- SnGeSeTe, sheet, -1.6% uniaxial strain in its plane, at right angles to a shortest lattice vector: DFT (LDA) cell length a 4.179 angstrom, b-axis length 4.397 angstrom, average distance from each atom to its closest neighbor 2.682 angstrom, separation of the outermost nuclei along the surface normal 2.825 angstrom, shortest Se–X distance (X in the first shell) 2.659 angstrom, d_max from Se to its first coordination shell 2.683 angstrom
- Si5C3Ge2 (I-4m2), at 4.5 GPa: DFT-PBE cell length a 3.329 angstrom, c-axis length 24.73 angstrom, mass density 3.900 g/cc, average distance from each atom to its closest neighbor 2.041 angstrom, shortest C–X distance (X in the first shell) 1.936 angstrom, d_max from C to its first coordination shell 1.950 angstrom
- MgB2TiO6 (R-3): DFT-PBEsol cell length a 4.656 angstrom, c-axis length 14.52 angstrom, mass density 3.469 g/cc, average distance from each atom to its closest neighbor 1.515 angstrom
- Hf2Ti2CN3 (R3m), biaxial ε_∥ = +1%, (0001) plane: DFT-PBE cell length a 3.175 angstrom, c-axis length 30.39 angstrom, mass density 9.515 g/cc, average distance from each atom to its closest neighbor 2.209 angstrom, shortest C–X distance (X in the first shell) 2.180 angstrom, d_max from C to its first coordination shell 2.264 angstrom
- ordered Ge1.5Si1.5N4 (C2), biaxial ε_∥ = +1%, (010) plane: DFT-PBE cell length a 9.527 angstrom, b-axis length 6.617 angstrom, c-axis length 6.687 angstrom, mass density 4.571 g/cc, average distance from each atom to its closest neighbor 1.778 angstrom, shortest Si–X distance (X in the first shell) 1.744 angstrom
- FeTeS (P21/c), +2% uniaxial strain along [010]: DFT-PBE cell length a 5.880 angstrom, b-axis length 6.045 angstrom, c-axis length 5.948 angstrom, mass density 6.796 g/cc, average distance from each atom to its closest neighbor 2.387 angstrom, shortest Te–X distance (X in the first shell) 2.473 angstrom
- B5N4P (R3m), -1.5% biaxial strain in the (0001) plane: DFT-PBE cell length a 2.641 angstrom, c-axis length 34.01 angstrom, mass density 3.421 g/cc, average distance from each atom to its closest neighbor 1.595 angstrom, shortest N–X distance (X in the first shell) 1.543 angstrom, d_max from N to its first coordination shell 1.610 angstrom
- TiNbMo2 (Imm2): DFT-PBE cell length a 3.192 angstrom, b-axis length 4.474 angstrom, c-axis length 9.208 angstrom, mass density 8.402 g/cc, average distance from each atom to its closest neighbor 2.720 angstrom, shortest Ti–X distance (X in the first shell) 2.750 angstrom
- K2TaNbS6 (P4/mmm): DFT (LDA) cell length a 4.775 angstrom, c-axis length 9.552 angstrom, mass density 4.150 g/cc, average distance from each atom to its closest neighbor 2.584 angstrom
- Cs3NiGa4 (Pmmn): DFT-PBE cell length a 7.425 angstrom, b-axis length 13.84 angstrom, c-axis length 6.043 angstrom
- ordered InAs0.75Sb0.25 (Cm): DFT-PBEsol cell length a 16.25 angstrom, b-axis length 4.377 angstrom, c-axis length 7.571 angstrom, mass density 5.615 g/cc, average distance from each atom to its closest neighbor 2.661 angstrom, angle between the a and c axes of the conventional cell 117.7 deg
- LaBiAl2O6 (P42/mcm), at 8 GPa: DFT-PBEsol cell length a 5.242 angstrom, c-axis length 7.527 angstrom, mass density 7.994 g/cc, average distance from each atom to its closest neighbor 1.992 angstrom, shortest La–X distance (X in the first shell) 2.456 angstrom, d_max from La to its first coordination shell 2.840 angstrom
- WMo2Pt6 (C2/m): DFT-PBEsol cell length a 9.153 angstrom, b-axis length 2.747 angstrom, c-axis length 11.41 angstrom, mass density 19.15 g/cc, average distance from each atom to its closest neighbor 2.716 angstrom, angle between the a and c axes of the conventional cell 110.8 deg
- CrOsHgZn (P4mm), at 8 GPa: DFT-PBEsol cell length a 3.189 angstrom, c-axis length 5.731 angstrom, mass density 14.48 g/cc, average distance from each atom to its closest neighbor 2.567 angstrom
- KLaSn2O6 (P4/mmm): DFT-r2SCAN cell length a 4.055 angstrom, c-axis length 8.167 angstrom, mass density 6.325 g/cc, average distance from each atom to its closest neighbor 2.186 angstrom, shortest K–X distance (X in the first shell) 2.867 angstrom, d_max from K to its first coordination shell 3.062 angstrom
- PdNiSi2 (Pmn21): DFT-PBE cell length a 3.412 angstrom, b-axis length 5.441 angstrom, c-axis length 5.927 angstrom, mass density 6.679 g/cc, average distance from each atom to its closest neighbor 2.359 angstrom, shortest Si–X distance (X in the first shell) 2.358 angstrom